* gas-phase ion-pair formation e⁻ + RuCpEt(CO) → RuCp(CO)⁺ + C2H5⁻ + e⁻: PBE0-D3(BJ)//ωB97X-D3(BJ) (remark: not checked against measurements) thermochemical threshold at 0 K 9.81 eV
* zinc-blende SiGe (space group F-43m), interstitial H atom complexed with an interstitial O atom, an ordered alloy, charge 0, spin 1/2, about Cs symmetry, nucleus: Si with 4 Ge at 2.40 Å, 5.98 Å from the atom with the most spin: PBEsol on HSE06 geometries (remark: this charge is never the stable one) net spin within the atom's Voronoi cell 0.024 electrons